Computed values

DFT-r2SCAN gives CuSiAsSe in R3m a wavenumber of the lowest-lying optical phonon at the Brillouin zone centre (negative if imaginary) of 64.28 cm^-1.

rVV10 predicts that NbReSeTe₃ in P3m1 has a wavenumber of the lowest-lying optical phonon at the Brillouin zone centre (negative if imaginary) of 22.48 cm^-1.